Computed values

We ran RPBE ΔSCF on r2SCAN+rVV10 geometries on a surface Ta atom (bonded to H and 10 Ta, and to Si of the adsorbate; 0.1 Å above the adsorbate-free surface's top heavy atom) beside the adsorbed product of the step SiH4 → SiH3* + H* on pristine tantalum (110) substrate (at a coverage of 0.81/nm²) (remark: its lab check passed, but had no case like this; the product may have lower forms) and found that its Ta 4f7/2 BE (vs. E_F, one-point calibration to experiment) is 21.85 eV and its binding energy offset of the tantalum 4f7/2 photoemission peak from the substrate's own peak is 0.28 eV.